Computed values

DFT-PBEsol run on rhombohedral In₅Cl₉ (R-3c), +2.4% biaxial strain in the (0001) plane finished: energy difference ΔE with respect to the unstrained lattice = 2.701 meV atom⁻¹, mean in-plane stress σ∥ (positive = tensile) = 0.734 GPa
DFT-PBEsol run on orthorhombic Cs₂HgGeCl₆ (Amm2), +1.5% uniaxial strain along [001], other dimensions held finished: avg. NN distance rNN = 2.767 Å, d_min(Cl–first shell) = 2.381 Å, longest center-to-vertex distance in the Cl coordination polyhedron = 2.676 Å
DFT-PBE run on hexagonal Mn₂SbPb (P-6m2), +2% biaxial strain in the (0001) plane, other dimensions held (remark: doubtful) finished: energy difference ΔE with respect to the unstrained lattice = 5.795 meV atom⁻¹
DFT-PBE run on Zr2Mo2Si3Ge (Pm), on the lattice of Zr2Ta2Si3Ge finished: avg. NN distance rNN = 2.591 Å, average distance from the Mo site to its 11 nearest neighbors = 2.847 Å